Within ωB97M-V/SMD//B3LYP-D4, the second transition state in the aqueous cleavage of the Si-H bond of SiH(NH2)2-H (a cluster model of hydrogen-rich nitride or polysilazane) by HF2⁻ (3 further explicit waters, etchant at 1 mol/L, associative path; at this point: Si-O forms and 2 H transfers) is found to have a Wiberg bond order (WBO) of the silicon–hydrogen bond to the leaving group of 0.78, an IAO charge on the central Si atom of 1.32 e, an IAO charge on the leaving H of -0.28 e and a Si-O Wiberg bond order (forming bond) of 0.30.
Mg on Hf's site next to Y on Hf's site in HfZrO4 [Pc] (polar orthorhombic phase, Hf and Zr in alternate (001) planes, charge 0, spin 1/2, about C1 symmetry, nucleus: Mg with 6 O at 1.98 to 2.32 Å, part of the defect, 3.04 Å from the atom with the most spin) was studied in HSE06 hybrid DFT (remark: a lower, rearranged state exists; the isotropic part lacks core polarization), where its ²⁵Mg Fermi contact term a_iso equals 0.37 MHz and its anisotropic ²⁵Mg hyperfine coupling constant b (A∥ = a + 2b) equals -0.12 MHz.
PH3 on clean IrO2(110) (non-dissociative adsorption, θ = 0.83 nm⁻²) was studied in vdW-DF2 (remark: the thin slab distorts; at best metastable, as a reacted form is lower in r2SCAN+rVV10), where its d_min(P_ads-Ir_surf) equals 2.32 Å.
Substitutional Cr on the Ti site in tetragonal SrTiO3 (net magnetization 1 μB (q = +1), 2 μB (q = 0)) was studied in r2SCAN + one-dimensional multiphonon theory with HSE06 coupling (remark: the carrier changes its orbital on the way; depends on the cell's size; may include a distortion of the host itself; other routes probably dominate; such values missed their lab check badly, and real capture can be far faster), where its direct NMP electron capture cross section, 300 K, charge state +1 equals 7.1e-17 cm².
Within PBEsol ΔSCF on HSE06 geometries, an Al atom (bonded to 4 O at 1.70 to 1.80 Å; 2.7 Å from the defect's centre; 1.4 Å into the amorphous InGaZn4O7 from the interface) at an O vacancy with added N (charge +2; spin moment 1 μB; 0.6 Å into the amorphous InGaZn4O7 from the interface) in a stack of amorphous Al2O3 on an amorphous InGaZn4O7 substrate (remark: atoms' shifts narrowly missed their lab check; one small model of the interface; the mean of any spin-split line; includes a wider rearrangement of the stack; the frozen core made Al's shifts 12% off in test molecules) is found to have an Al 2p chemical shift relative to the same atom in the absence of the defect of 0.42 eV.
Within harmonic transition-state theory on RPBE//rev-vdW-DF2, H2O* dissociation to OH* + H* on F/Mo(321) with 10.8 F atoms/nm² (A = 1.11 nm²) (remark: the barrier may be too high, as the path starts above the reactants' lowest state; the layer rearranges into a higher form than its reference, and a lower one may exist) is found to have a log10(kf/s⁻¹) at 200 °C of 4.0, a log10(kf/s⁻¹) at 300 °C of 5.4, a log10(kf/s⁻¹) at 400 °C of 6.4, a 300 °C reverse rate constant per site at unit coverages, log10(k/s⁻¹) of 1.9 and a log10 of the reactive sticking probability at 300 °C, assuming no blocking by the layer of -10.6.
Within G0W0@ωB97X-D3(BJ)//ωB97X-D3(BJ), gaseous ScCl3(py) (name: trichloro(pyridine)scandium) (remark: not checked against measurements) is found to have an electron binding energy of occupied level 13, numbered downward from the highest with degenerate levels taken together of 17.5 eV, an electron binding energy of occupied level 14, numbered downward from the highest with degenerate levels taken together of 17.6 eV, an electron binding energy of occupied level 15, numbered downward from the highest with degenerate levels taken together of 19.2 eV, an electron binding energy of occupied level 16, numbered downward from the highest with degenerate levels taken together of 22.0 eV, an electron binding energy of occupied level 17, numbered downward from the highest with degenerate levels taken together of 23.5 eV and an electron binding energy of occupied level 18, numbered downward from the highest with degenerate levels taken together of 25.7 eV.
the reaction Ru(CH2CHCH2)2(cod)* → Ru(CH2CHCH2)(cod)* + CH2CHCH2* on Ru(0001) precovered with 10.1 H per nm² (1.59 nm² cell, cod: 1,5-cyclooctadiene) was studied in rev-vdW-DF2 (remark: this method missed its lab check on clean surfaces' barriers; the search may have missed a lower arrangement of the layer; the clean surface's value is doubtful), where its difference in gas-referenced transition-state energy between the covered and clean surfaces (covered − clean) equals 0.44 eV.
gaseous WF5(NiPr2) (name: (diisopropylamido)pentafluorotungsten) was studied in ωB97M-V without VV10//ωB97X-D3(BJ), where its permanent dipole moment (PDM) equals 6.12 D.
Within harmonic transition-state theory on RPBE//rev-vdW-DF2, the reaction CH3CH2CHC* → CH3CHCHC* + H* on Si/Ti-terminated C54-TiSi2(131) (axes a < b < c) is found to have a log10(kf/s⁻¹) at 200 °C of 10.5, a log10(kf/s⁻¹) at 300 °C of 11.0, a log10(kf/s⁻¹) at 400 °C of 11.4 and a 300 °C reverse rate constant per site at unit coverages, log10(k/s⁻¹) of 12.3.
Within HSE06 hybrid DFT, Re on Al's site in YAG (Y3Al5O12) [Ia-3d] (on the 16a site with 6 O neighbours at a mean 1.92 Å, with the pure elements as reservoirs) (remark: a hybrid suits this metal reservoir poorly; not checked against measurements) is found to have a charge-state 0 formation energy (EF at the VB maximum) of 6.88 eV, a charge-state -1 formation energy (EF at the VB maximum) of 12.51 eV and a charge-state -2 formation energy (EF at the VB maximum) of 18.20 eV.
Within RPBE, C_3≡C• dangling bond near the interface of SiO2 on diamond(111) (0.7 Å into the diamond from interface 1, total charge 0, reaction: C• + H2O → C-OH + H) (remark: one path at one site in one model; an end point may not be fully relaxed; not checked against measurements) is found to have an initial-state energy relative to the isolated neutral dangling bond and gas-phase H2O of 0.39 eV, an apparent activation energy relative to the separated neutral dangling bond and gas-phase H2O of 3.78 eV and a final-state energy relative to the isolated neutral dangling bond and gas-phase H2O of 3.19 eV.
An O vacancy with added H (charge +3; 1.0 Å into the amorphous HfO2 from the interface; nearest its centre are H at 0.0 Å, O at 1.0 Å and O at 1.7 Å) in a stack of amorphous HfO2 on an amorphous InGaZn4O7 substrate was studied in PBEsol on HSE06 geometries (remark: atoms' shifts narrowly missed their lab check; one small model of the interface; includes a wider rearrangement of the stack; atoms move off their sites; the passivant doesn't stay bonded at the defect), where its initial-state Hf 4f BE with the defect minus that without it, for one atom 2.7 Å from the defect center equals 0.45 eV, its initial-state O 1s BE with the defect minus that without it, for one atom 2.7 Å from the defect center equals 0.21 eV, its initial-state Zn 2p BE with the defect minus that without it, for one atom 2.7 Å from the defect center equals 0.48 eV, its initial-state O 1s BE with the defect minus that without it, for one atom 2.9 Å from the defect center equals 0.59 eV, its defect-induced ΔEB(Hf 4f) (initial state, one atom 3.1 Å from the defect center, lower of 2 distinct values there) equals 0.11 eV and its initial-state contribution to the defect-induced Hf 4f binding-energy shift ΔEB of an individual atom 3.1 Å from the defect center (algebraically higher of 2 distinct shifts at that distance) equals 0.46 eV.
C on O's site with added H near the interface of amorphous SiO2 on amorphous InGaZnO4 (2.2 Å into the amorphous InGaZnO4 from interface 2) was studied in HISS (remark: one site in one model; includes a wider rearrangement of the stack; an unsure charge correction; the passivant doesn't stay bonded at the defect; not checked against measurements), where its ΔE_pass relative to H2 molecules, EF at mid-gap of a-InGaZnO4 (negative = exothermic) equals -1.65 eV.
The complex formed by substitutional Si on the Hf site and substitutional Si on the Hf site in polar orthorhombic HfO2 [Pca21] (charge -1, spin 1/2, about C1 symmetry, nucleus: O with 3 Hf at 2.07 to 2.12 Å, 2.85 Å from the atom with the most spin) was studied in HSE06 hybrid DFT (remark: this charge is never the stable one; the electron may be partly the host's own), where its spin-up minus spin-down p occupation in the atom's PAW sphere equals 0.032 electrons.
the Si monovacancy on the Si termination of ThSi2-type LaSi2(101) (most stable of the surface-atom displacements tried in the original surface cell) was studied in r2SCAN meta-GGA (remark: not checked against measurements; a lower path may exist; this form of the face wouldn't be stable in equilibrium), where its attempt frequency ν0 (Vineyard) across [010] equals 3.9 THz and its modulus of the imaginary normal-mode frequency at the saddle-point configuration, across [010] equals 2.4 THz.
A surface Si atom (bonded to 3 Ge, and to C of the adsorbate; 0.4 Å below the adsorbate-free surface's top heavy atom) beside reacted ZnEt2 (split into C2H5Zn (on Ge) and C2H5 (on Si)) on (100)-oriented Si0.5Ge0.5 with a bare surface (tilted dimers, p(2×2) superstructure) (at a coverage of 0.82/nm²) was studied in HSE06 ΔSCF on r2SCAN+rVV10 geometries (remark: its lab check passed, but had no case like this; one random arrangement of the alloy; other products may be lower), where its Si 2p3/2 BE (vs. E_vac of the adsorbate-free surface, one-point calibration to experiment) equals 104.31 eV and its Si 2p3/2 core-level shift with respect to the substrate line equals 0.08 eV.
Within r2SCAN meta-GGA, Si on As's site next to a vacancy of As in zinc-blende GaAs [F-43m] (net spin 0 μB at charge 0 and 1 μB at charge -1) (remark: one charge is never the lowest (negative U)) is found to have a mass-weighted displacement ΔQ between charge states 0 and -1 of 5.42 amu^½ Å and a maximum ionic displacement between the 0 and -1 charge states of 0.59 Å.
Within HISS, single hydrogen atom at an oxygen vacancy site in amorphous In-Si-Zn oxide, cation ratio In:Si:Zn = 3:1:2 (per-site values, averaged) (remark: a learned potential made the glass; not checked against measurements) is found to have a ΔEr per H, empty vacancy (charge 0) + H2(g) → filled vacancy (charge +1), Fermi level at the conduction-band minimum, negative = exothermic of -0.04 eV and a ΔEr per H, empty vacancy (charge +2) + H2(g) → filled vacancy (charge +1), Fermi level at the conduction-band minimum, negative = exothermic of -0.97 eV.
Interstitial H (charge +1; 4.0 Å into the β-Ga2O3 from the interface; nearest its centre are H at 0.0 Å, O at 1.0 Å and O at 2.3 Å) in a stack of a-Al2O3/β-Ga2O3(-201) was studied in PBEsol on HSE06 geometries (remark: atoms' shifts narrowly missed their lab check; one small model of the interface; the glass has partly ordered), where its initial-state O 1s BE with the defect minus that without it, for one atom 1.0 Å from the defect center equals 1.91 eV, its initial-state O 1s BE with the defect minus that without it, for one atom 2.3 Å from the defect center equals 0.41 eV, its initial-state Ga 2p BE with the defect minus that without it, for one atom 2.4 Å from the defect center equals 0.66 eV, its initial-state O 1s BE with the defect minus that without it, for one atom 2.4 Å from the defect center equals 0.36 eV, its defect-induced ΔEB(Ga 2p) (initial state, one atom 2.6 Å from the defect center, lower of 2 distinct values there) equals 0.35 eV and its initial-state contribution to the defect-induced Ga 2p binding-energy shift ΔEB of an individual atom 2.6 Å from the defect center (algebraically higher of 2 distinct shifts at that distance) equals 0.65 eV.
Within r2SCAN meta-GGA, the recoil ejection of GeBr from the surface of (100) germanium substrate, originally bare with buckled dimers in a p(2×2) pattern, that has taken up 1.6 × 10¹⁴ Br atoms cm⁻² (whole GeBr group kicked along the outward surface normal, 3 Ge–Ge bonds to the surface, group's Ge atom 2.18 Å below the topmost atom, 1.28 nm² cell, 0 K) (remark: Bader's method divides the host's own bonds unreliably) is found to have a pre-kick Bader charge of the kicked Ge of 0.37 e and an average QTAIM charge of the Ge atoms directly bonded to it before the impulse of 0.08 e.
A Ga atom (bonded to 3 N at 2.01 to 2.03 Å; 1.8 Å from the defect's centre; 5.8 Å into the Al0.25Ga0.75N from the interface at the metal face (0001) of Al0.25Ga0.75N) at an N vacancy (charge 0; spin moment 1 μB; 5.8 Å into the Al0.25Ga0.75N from the interface at the N face (000-1) of Al0.25Ga0.75N) in a stack of Si3N4/Al0.25Ga0.75N stack with interfaces on the polar Al0.25Ga0.75N faces was studied in PBEsol ΔSCF on HSE06 geometries (remark: atoms' shifts narrowly missed their lab check; one small model of the interface), where its Ga 2p initial-state shift with respect to the average binding energy in the interior of the Al0.25Ga0.75N without the defect equals -0.07 eV and its final-state shift ΔE_fin(Ga 2p) relative to the defect-free Al0.25Ga0.75N interior mean equals -0.54 eV.
Within RPBE on r2SCAN geometries, Mn diffusing by the vacancy mechanism in V2N [P-31m] (substituting for V, as a complex with a vacant V site) (remark: not checked against measurements; activation energies built on it missed their lab check) is found to have a barrier to migration parallel to the (001) plane of 2.28 eV, an upper bound on the barrier to 3D long-range migration, Em of 2.56 eV and an energy of the highest solute–vacancy exchange transition state above the lowest-energy solute–vacancy pair of 1.82 eV.
Within PBEsol on r2SCAN geometries, Pd impurity in RuSi [Pm-3m] (rich limits from the elemental reference phases or the onset of spontaneous vacancy formation, neglecting secondary compound phases) (remark: the same calculation in r2SCAN missed its lab check; may not be converged with the cell's size; this route is in doubt) is found to have an equilibrium activation energy for diffusion by the Ru vacancy mechanism, relative to its most stable site (Ru-rich limit) of 5.05 eV, an equilibrium Ea for Si-vacancy-assisted diffusion from the ground-state site, Ru-rich of 3.42 eV, an equilibrium Ea for Ru-vacancy-assisted diffusion from the ground-state site, Si-rich of 4.13 eV and an equilibrium activation energy for diffusion by the Si vacancy mechanism, relative to its most stable site (Si-rich limit) of 6.18 eV.
Within HSE06 hybrid DFT, the complex formed by substitutional Si on the Al site and substitutional Zn on the Al site in α-Al2O3 (charge +1, spin 1/2, about C1 symmetry, nucleus: O with 4 Al at 1.85 to 1.99 Å, 5.92 Å from the atom with the most spin) is found to have a spin-up minus spin-down p occupation in the atom's PAW sphere of 0.021 electrons.
The complex formed by a substitutional Al dopant and a substitutional B dopant in C [Fd-3m] (charge +1, spin 1/2, about Cs symmetry, nucleus: B with 3 C at 1.53 Å and 1 Al at 1.92 Å, part of the defect, 3.13 Å from the atom with the most spin) was studied in DD-PBE0 on HSE06 geometries (remark: probably depends on the cell's size), where its ¹¹B Fermi contact term A_iso equals -3.74 MHz, its dipolar hyperfine coupling T of ¹¹B (A∥ = a_iso + 2T) equals 0.85 MHz, its e²qQ/h for ¹¹B equals 4.32 MHz and its spin-up minus spin-down electron count in the atom's Voronoi cell equals 0.004 electrons.
Within PBE0-D3(BJ) on r2SCAN+rVV10 geometries, one Ar atom in amorphous Hf2Si2O5N2 (at one cell's lowest site, centred 2.61 Å from the nearest atom of the undisturbed glass, closest contact Ar to O 2.81 Å) (remark: not checked against measurements; a learned potential made the glass) is found to have an E_sol (vs. free gas, < 0 if bound) of 0.22 eV.
Within r2SCAN meta-GGA, an In atom (bonded to 5 O; 3.27 Å from the defect) at an O vacancy holding two H (charge +2; as one H on metal and a hydroxyl; the missing O was bonded to 2 In and 1 Ga; nearest metals Ga at 1.8 Å, In at 2.1 Å, In at 2.5 Å, Ga at 2.9 Å and Zn at 3.1 Å) in amorphous In-Ga-Zn-O (In:Ga:Zn = 2:3:1) (remark: not checked against measurements; a learned potential made the glass; without the cell's charged background, about 0.2 eV higher per unit of positive charge; with the core hole its sign may differ) is found to have an initial-state ΔBE(In 1s) vs. the In mean in the defect-free film of 0.25 eV and an initial-state contribution to the In 1s binding energy shift, referenced to the same atom with no defect present of 0.19 eV.
Within DFT (PBEsol), interstitial C in zinc-blende AlAs [F-43m] (in the lowest form on its migration path) (remark: a rival form or path lies close; not checked against measurements) is found to have a minimum principal component of the elastic dipole tensor, charge state -2, Fermi level at the valence band maximum (positive for expansion) of -7.4 eV, a P2 (principal elastic dipole components ordered P1 ≤ P2 ≤ P3, positive = expansive), q = -2, EF = E_VBM of -4.8 eV and a P1 in the -2 charge state for EF = Ev (elastic dipole principal values ordered P1 ≥ P2 ≥ P3, positive for dilatation of the crystal) of 12.8 eV.
Within PBEsol on rescaled r2SCAN geometries, B hopping between interstitial positions in Ta4N5 [I4/m] (remark: not checked against measurements; the barrier for three-dimensional diffusion is at rougher settings; one hop wasn't confirmed by a DFT saddle, so a barrier may be higher; a lower path may have been missed) is found to have an activation barrier for 3D migration neglecting zero-point vibrational energy of 3.69 eV and a 3D diffusion barrier with r2SCAN zero-point correction of 3.65 eV.
Within r2SCAN+rVV10, the reaction Si-N + HCl → Si-Cl + H-N of one molecule with one Si-N bond in hydrogenated amorphous silicon carbonitride (a-SiCN:H, 21 at.% H, Si46N32C26H28 cell) (at one 1.73 Å bond picked as typical, with the attacked Si bonded to 2 N and 2 C, and the leaving N to 3 Si at angles of 121° and 122° to the bond, at the transition state) (remark: the glass is a bond-switching model; the attacked bond doesn't fully break) is found to have an imaginary vibrational frequency with the remaining glass atoms frozen of 970 1/cm, a distance between the attacked Si and the leaving N of 1.79 Å, a distance of the molecule's chlorine atom from the attacked silicon atom of 3.00 Å, a d(Cl_molecule–H_transferred) of 1.56 Å and a distance of the transferred hydrogen atom from the leaving nitrogen atom of 1.41 Å.
Within r2SCAN meta-GGA, an In atom (bonded to 6 O; 3.33 Å from the defect) at an O vacancy with one H 4.6 Å away (charge +1; as H on metal; the missing O was bonded to 1 In and 3 Zn; the metals nearest to the vacant site are Zn at 1.9 Å, Zn at 2.3 Å, In at 2.6 Å, Zn at 2.9 Å and Ga at 3.2 Å) in non-crystalline InGaZnO4 formed by cooling at 270 kelvin per picosecond (remark: not checked against measurements; a learned potential made the glass; includes a lasting rearrangement of the glass; without the cell's charged background, about 0.2 eV higher per unit of positive charge; with the core hole its sign may differ) is found to have an initial-state ΔBE(In 1s) vs. the In mean in the defect-free film of -0.23 eV and an initial-state contribution to the In 1s binding energy shift, referenced to the same atom with no defect present of -0.37 eV.